DFT results

r2SCAN predicts that orthorhombic zinc germanium dinitride (Pna21, orthorhombic) (remark: signs depend on the cell's orientation) has a Pockels tensor component r51 of 0.23 pm/V, a Pockels tensor component r42 of 0.18 pm/V, a Pockels tensor component r33 of -0.13 pm/V, a Pockels tensor component r23 of -0.03 pm/V and a Pockels tensor component r13 of -0.02 pm/V.
r2SCAN and r2SCAN+rVV10 gives orthorhombic MgBeTe2 (magnesium beryllium telluride) (Pmn21, orthorhombic) (remark: signs depend on the cell's orientation) a Pockels tensor component r23 of -0.85 pm/V, a Pockels tensor component r42 of -0.63 pm/V, a Pockels tensor component r33 of -0.36 pm/V, a Pockels tensor component r13 of 0.04 pm/V and a Pockels tensor component r51 of 0.04 pm/V.
r2SCAN gives HfSnO4 (I-4m2) (remark: signs depend on the cell's orientation) a Pockels tensor component r51 of 2.25 pm/V and a Pockels tensor component r13 of 1.32 pm/V.
r2SCAN predicts that rhombohedral zinc monoselenide (R3m, rhombohedral) (remark: signs depend on the cell's orientation) has a Pockels tensor component r33 of -2.73 pm/V, a Pockels tensor component r13 of 1.27 pm/V, a Pockels tensor component r51 of 1.23 pm/V and a Pockels tensor component r22 of -0.40 pm/V.
r2SCAN predicts that CuAl5Se8 (C2) (remark: signs depend on the cell's orientation) has a Pockels tensor component r12 of -1.37 pm/V, a Pockels tensor component r61 of -1.32 pm/V, a Pockels tensor component r32 of 1.15 pm/V, a Pockels tensor component r43 of 1.14 pm/V, a Pockels tensor component r22 of -0.73 pm/V and a Pockels tensor component r52 of -0.31 pm/V.
r2SCAN gives orthorhombic Ba5(BO3)3Br (C2221, orthorhombic) (remark: signs depend on the cell's orientation) a Pockels tensor component r52 of -0.07 pm/V, a Pockels tensor component r41 of -0.05 pm/V and a Pockels tensor component r63 of 0.03 pm/V.
r2SCAN predicts that hexagonal RbGe3TaO9 (P-6c2, hexagonal) (remark: signs depend on the cell's orientation) has a Pockels tensor component r22 of -0.60 pm/V.
r2SCAN and r2SCAN+rVV10 gives tetragonal MgHgZn2Se4 (magnesium mercury zinc selenide) (I-42m, tetragonal) (remark: signs depend on the cell's orientation) a Pockels tensor component r63 of -5.25 pm/V and a Pockels tensor component r41 of -4.69 pm/V.
r2SCAN predicts that cubic intermetallic ZrAuIn (F-43m, cubic) (remark: signs depend on the cell's orientation) has a Pockels tensor component r41 of 3.70 pm/V.
r2SCAN gives orthorhombic SrWON2 (Pca21, orthorhombic) (remark: signs depend on the cell's orientation) a Pockels tensor component r33 of -11.0 pm/V, a Pockels tensor component r51 of -9.93 pm/V, a Pockels tensor component r42 of -9.62 pm/V, a Pockels tensor component r13 of 6.54 pm/V and a Pockels tensor component r23 of 0.16 pm/V.
r2SCAN gives half-Heusler ScPdSb (F-43m, cubic) (remark: signs depend on the cell's orientation) a Pockels tensor component r41 of 2.47 pm/V.
r2SCAN predicts that monoclinic MgCdO2 (magnesium cadmium oxide) (Cm, monoclinic) (remark: signs depend on the cell's orientation) has a Pockels tensor component r42 of 3.00 pm/V, a Pockels tensor component r23 of 2.98 pm/V, a Pockels tensor component r11 of -2.59 pm/V, a Pockels tensor component r31 of 1.79 pm/V, a Pockels tensor component r53 of 1.66 pm/V and a Pockels tensor component r21 of 0.88 pm/V.
r2SCAN predicts that tetragonal silver gallium disulfide (remark: signs depend on the cell's orientation) has a Pockels tensor component r41 of -2.97 pm/V and a Pockels tensor component r63 of -2.91 pm/V.
r2SCAN predicts that K3B6O10Br (R3m) (remark: signs depend on the cell's orientation) has a Pockels tensor component r22 of -0.96 pm/V, a Pockels tensor component r51 of 0.30 pm/V, a Pockels tensor component r13 of 0.24 pm/V and a Pockels tensor component r33 of 0.05 pm/V.
r2SCAN predicts that SrCu2GeS4 (P3221) (remark: signs depend on the cell's orientation) has a Pockels tensor component r11 of -0.35 pm/V and a Pockels tensor component r41 of 0.18 pm/V.
r2SCAN predicts that trigonal strontium zincate (P3121, trigonal) (remark: signs depend on the cell's orientation) has a Pockels tensor component r11 of -2.96 pm/V and a Pockels tensor component r41 of 0.65 pm/V.
r2SCAN predicts that monoclinic P2Se2O9 (Cc, monoclinic) (remark: signs depend on the cell's orientation) has a Pockels tensor component r23 of -2.18 pm/V, a Pockels tensor component r21 of -2.11 pm/V, a Pockels tensor component r53 of -2.00 pm/V and a Pockels tensor component r42 of -0.87 pm/V.
r2SCAN gives tetragonal Cd2GeSiP4 (I-4, tetragonal) (remark: signs depend on the cell's orientation) a Pockels tensor component r41 of -3.78 pm/V, a Pockels tensor component r63 of -3.77 pm/V, a Pockels tensor component r51 of 0.46 pm/V and a Pockels tensor component r13 of 0.41 pm/V.
r2SCAN gives Na6Pb3P4S16 (R3m) (remark: signs depend on the cell's orientation) a Pockels tensor component r33 of 9.18 pm/V, a Pockels tensor component r22 of 5.88 pm/V, a Pockels tensor component r13 of 4.04 pm/V and a Pockels tensor component r51 of 2.89 pm/V.
r2SCAN and r2SCAN+rVV10 gives monoclinic Mg3TeSe2 (Cc, monoclinic) (remark: signs depend on the cell's orientation) a Pockels tensor component r33 of 0.54 pm/V, a Pockels tensor component r11 of -0.34 pm/V, a Pockels tensor component r62 of 0.29 pm/V, a Pockels tensor component r21 of 0.28 pm/V, a Pockels tensor component r42 of -0.25 pm/V and a Pockels tensor component r51 of -0.22 pm/V.
r2SCAN gives triclinic SrAg2GeSeS3 (P1, triclinic) (remark: signs depend on the cell's orientation) a Pockels tensor component r32 of 1.64 pm/V, a Pockels tensor component r31 of 1.32 pm/V, a Pockels tensor component r51 of -0.67 pm/V, a Pockels tensor component r52 of 0.62 pm/V, a Pockels tensor component r42 of 0.61 pm/V and a Pockels tensor component r41 of -0.47 pm/V.
r2SCAN and r2SCAN+rVV10 predicts that CaAu2GeS4 (I222) (remark: signs depend on the cell's orientation) has a Pockels tensor component r41 of 2.08 pm/V, a Pockels tensor component r52 of 0.99 pm/V and a Pockels tensor component r63 of -0.96 pm/V.
r2SCAN and r2SCAN+rVV10 gives Sr(OH)2·H2O (Pmc21) (remark: signs depend on the cell's orientation) a Pockels tensor component r42 of -0.59 pm/V, a Pockels tensor component r51 of -0.42 pm/V, a Pockels tensor component r13 of -0.22 pm/V, a Pockels tensor component r23 of -0.14 pm/V and a Pockels tensor component r33 of 0.11 pm/V.
r2SCAN gives γ-lead tetragermanate (remark: signs depend on the cell's orientation) a Pockels tensor component r32 of -1.10 pm/V and a Pockels tensor component r43 of -0.77 pm/V.
r2SCAN predicts that monoclinic Be2Ge2AsP3 (C2, monoclinic) (remark: signs depend on the cell's orientation) has a Pockels tensor component r12 of -0.87 pm/V, a Pockels tensor component r61 of -0.83 pm/V, a Pockels tensor component r41 of 0.83 pm/V, a Pockels tensor component r43 of 0.75 pm/V, a Pockels tensor component r52 of 0.74 pm/V and a Pockels tensor component r32 of 0.71 pm/V.
r2SCAN gives cubic MgZnCo4S8 (magnesium zinc cobalt sulfide) (F-43m, cubic) (remark: signs depend on the cell's orientation) a Pockels tensor component r41 of -0.68 pm/V.
r2SCAN predicts that monoclinic SrCaMgSi2O7 (P21, monoclinic) (remark: signs depend on the cell's orientation) has a Pockels tensor component r61 of -0.04 pm/V and a Pockels tensor component r52 of 0.02 pm/V.
r2SCAN and r2SCAN+rVV10 predicts that Al3AsTe3 (Cm) (remark: signs depend on the cell's orientation) has a Pockels tensor component r11 of -1.10 pm/V, a Pockels tensor component r33 of 0.50 pm/V, a Pockels tensor component r51 of -0.42 pm/V and a Pockels tensor component r13 of -0.31 pm/V.
r2SCAN and r2SCAN+rVV10 predicts that tetragonal Ba4SbPO (I4mm, tetragonal) (remark: signs depend on the cell's orientation) has a Pockels tensor component r33 of -5.45 pm/V, a Pockels tensor component r51 of 4.79 pm/V and a Pockels tensor component r13 of 3.37 pm/V.
r2SCAN predicts that orthorhombic AgCuIn2Sn2S8 (Imm2, orthorhombic) (remark: signs depend on the cell's orientation) has a Pockels tensor component r33 of -1.48 pm/V, a Pockels tensor component r23 of 1.30 pm/V, a Pockels tensor component r13 of -0.92 pm/V, a Pockels tensor component r51 of -0.88 pm/V and a Pockels tensor component r42 of 0.64 pm/V.
r2SCAN and r2SCAN+rVV10 predicts that triclinic ZnIn2Te2Se2 (P1, triclinic) (remark: signs depend on the cell's orientation) has a Pockels tensor component r63 of -5.15 pm/V, a Pockels tensor component r52 of -4.58 pm/V, a Pockels tensor component r41 of -4.47 pm/V, a Pockels tensor component r43 of -1.10 pm/V, a Pockels tensor component r32 of -0.95 pm/V and a Pockels tensor component r42 of 0.67 pm/V.
r2SCAN predicts that monoclinic ZnInGaSe2S2 (C2, monoclinic) (remark: signs depend on the cell's orientation) has a Pockels tensor component r22 of 0.27 pm/V and a Pockels tensor component r41 of 0.27 pm/V.